Calculated properties

* loss of one H atom from adsorbed HCOOH to the Rh(111) surface, leaving HCOO* and H*, at a CO precoverage of 6.0 per nm², supercell area of 1.01 nm²: harmonic transition-state theory on r²SCAN+rVV10//rev-vdW-DF2 (remark: the same calculation in rev-vdW-DF2 missed its lab check on clean surfaces' barriers; the slab's lower magnetic state isn't used) log10 of the forward rate constant in s⁻¹ (200 °C) 8.0, log10 of the forward rate constant in s⁻¹ (300 °C) 8.7, log10 of the forward rate constant in s⁻¹ (400 °C) 9.2, log10 of the backward rate constant in s⁻¹ (300 °C, per site at unit coverages) 4.2
* monoclinic HfO2 in P21/c, Cr on Hf's site, charge 0, spin 1, about C1 symmetry, nucleus: O with 1 Cr at 1.89 Å and 2 Hf at 2.06 Å, 1.89 Å from the atom with the most spin: PBEsol on HSE06 geometries isotropic ¹⁷O hyperfine coupling a 1.00 MHz, axial ¹⁷O hyperfine coupling b (A∥ = a + 2b) 3.57 MHz, quadrupole coupling eQVzz/h of ¹⁷O -3.15 MHz, net spin on the atom (in its Voronoi cell) 0.034 electrons
* amorphous SiO2 surface with an OH density of 4.1 nm⁻², reaction O-H* + (O)2WF4* → (O)3WF3* + HF (later ligand exchange; following O-H* + WF6 → O-WF5* + HF and then O-H* + O-WF5* → (O)2WF4* + HF; the grafted W is bonded to two O of the surface), 1.45 nm² supercell: ωB97M-V//r²SCAN+rVV10 (remark: not checked against measurements; may be largely strain; one patch of a glass that a learned potential made) reaction energy (to the separated products) 1.08 eV, reaction energy (to the adsorbed products, before desorption) 1.92 eV
* Ni2In3 in #164: r²SCAN (remark: not checked against measurements) product ρλ of resistivity and mean free path (constant mean free path, along a) 12.9 ×10⁻¹⁶ Ω m², product ρλ of resistivity and mean free path (constant mean free path, along c) 19.8 ×10⁻¹⁶ Ω m², product ρλ of resistivity and mean free path (constant mean free path, averaged over directions) 14.6 ×10⁻¹⁶ Ω m²
* Al + Os system (two neutral atoms in free space), lowest electronic state found, head-on collision, vs. center-of-mass energy: scalar-relativistic ωB97M-V (remark: not checked against measurements; lacks spin-orbit coupling, which matters here) distance of closest approach (at 1 eV) 1.774 Å, distance of closest approach (at 3 eV) 1.690 Å, distance of closest approach (at 10 eV) 1.518 Å, distance of closest approach (at 30 eV) 1.293 Å, distance of closest approach (at 100 eV) 1.024 Å
* SiHN(CH3)2* → SiN(CH3)2* + H* on Co/Si-terminated CoSi(100): r²SCAN+rVV10//rev-vdW-DF2 (remark: not checked against measurements; the slab's lower magnetic state isn't used) reaction energy (each species adsorbed separately) 0.51 eV
* splitting of adsorbed Si2Cl6 into adsorbed SiCl2SiCl3 and one chlorine adatom on the silicon-terminated (210) face of TiSi (axis lengths b < c < a): rev-vdW-DF2 (remark: not checked against measurements) reaction energy (each species adsorbed separately) -1.82 eV
* tetragonal (P42/nmc) phase of Hf0.5Zr0.5O2 doped with Sc on 6.25% of cation sites, with 1.56% of the O sites vacant for charge compensation, epitaxial constraint: polar phase (111), biaxial strain -1%, orientation of lowest energy for this phase, 1 SQS, Hf15Zr15Sc2O63: LDA (remark: not checked against measurements) shortest edge of the pseudocubic cell 5.000 Å, middle edge of the pseudocubic cell 5.004 Å, longest edge of the pseudocubic cell 5.092 Å
* bare Ru(0001) slab, reaction C4H7O2* → C4H7O* + O* at a full inhibitor layer of butanoic acid (bound by nPrCOOH → C4H7O2* + ½ H2; 6.3 per nm²), surface cell area 1.57 nm²: transition-state theory on r²SCAN+rVV10 (remark: this method missed its lab check on layers' densities and losses; faster ways of decomposing weren't searched; the product can fall back, so it assumes a further step that takes 1 s; the products may lie far above their lowest places) log10 of the net rate per site in s⁻¹, ignoring competing reactions (150 °C) -13.5, log10 of the net rate per site in s⁻¹, ignoring competing reactions (250 °C) -10.9, log10 of the net rate per site in s⁻¹, ignoring competing reactions (350 °C) -9.1, log10 of the net rate per site in s⁻¹, ignoring competing reactions (450 °C) -7.9
* amorphous In-Ga-Zn oxide (In:Ga:Zn = 3:1:2), O atom (bonded to 2 In and 2 Zn; 3.76 Å from the defect) at interstitial H (charge +1; as a hydroxyl; nearest metals In at 2.6 Å, In at 2.6 Å, In at 2.7 Å, In at 3.1 Å and In at 3.3 Å): HSE06 on r²SCAN geometries (remark: such values missed their lab check; a learned potential made the glass) quadrupole coupling C_Q of ¹⁷O -3.22 MHz
* TiBr4 + SiCl3 → TiBr3 + SiBrCl3 reaction with all species adsorbed on Si-terminated TiSi2(111) in the C54 structure: harmonic transition-state theory on optB88-vdW//rev-vdW-DF2 (remark: the same calculation in rev-vdW-DF2 missed its lab check on barriers; close to its periodic image, so may depend on the cell's size; further bonds break past the saddle) log10 of the forward rate constant in s⁻¹ (200 °C, per site at unit coverages) -3.9, log10 of the forward rate constant in s⁻¹ (300 °C, per site at unit coverages) -1.1, log10 of the forward rate constant in s⁻¹ (400 °C, per site at unit coverages) 0.9, log10 of the backward rate constant in s⁻¹ (300 °C, per site at unit coverages) 4.6
* one Cl atom filling a single Mo vacancy 5.0 Å beneath the Si-terminated (112) facet of tetragonal-phase MoSi2, Cl moves off-site on relaxation: rev-vdW-DF2 height of Cl above the clean surface's top atoms -4.66 Å, displacement of Cl from the lattice site 0.86 Å, distance from Cl to the nearest Si 2.13 Å, Bader charge of Cl -0.99 e, largest displacement of a host atom 0.34 Å